{"compound": "Pd2GaSn3(101)", "space_group": "Pcca", "method": "r2SCAN", "work function [eV]": 4.35}
{"compound": "Nb35WN18(010)", "space_group": "Cm", "method": "r2SCAN", "work function [eV]": 3.89}
{"compound": "Sn3Se(100)", "space_group": "Pmm2", "method": "r2SCAN+rVV10", "work function [eV]": 4.20}
{"compound": "CsCl-type RhIn(221)", "method": "PBEsol", "work function [eV]": 4.48}
{"compound": "TbNiP", "space_group": "P63/mmc", "system": "(10-13) surface, no spin", "method": "r2SCAN", "work function [eV]": 3.00}
{"compound": "BaGe3(10-12)", "space_group": "P63/mmc", "method": "r2SCAN+rVV10", "work function [eV]": 3.61}
{"compound": "Th4AgHg(332)", "space_group": "I422", "method": "r2SCAN+rVV10", "work function [eV]": 3.56}
{"compound": "Li3Ru2IrAl6", "space_group": "P-3m1", "system": "(10-12) surface", "method": "r2SCAN", "work function [eV]": 3.88}
{"compound": "MgHf4Nb6Sn4C8(001)", "space_group": "P2/m", "method": "r2SCAN", "work function [eV]": 4.16}
{"compound": "AcSi2(103)", "space_group": "I41/amd", "method": "r2SCAN+rVV10", "work function [eV]": 3.90}
{"compound": "L12 Pt3In(111)", "space_group": "Pm-3m", "method": "r2SCAN", "work function [eV]": 4.90}
{"compound": "Ir2As(210)", "space_group": "Fm-3m", "method": "r2SCAN+rVV10", "work function [eV]": 5.26}
{"compound": "LiCoP(101)", "space_group": "Pnma", "system": "no spin", "method": "r2SCAN", "work function [eV]": 3.45}
{"compound": "Pt9Si2As6", "space_group": "Fm-3m", "system": "(311) surface", "method": "r2SCAN+rVV10", "work function [eV]": 4.88}
{"compound": "In5Bi3O", "space_group": "I4/mcm", "system": "(112) surface", "method": "r2SCAN+rVV10", "work function [eV]": 4.23}
{"compound": "Ru2FeSn(311)", "space_group": "Fm-3m", "method": "r2SCAN", "work function [eV]": 4.30}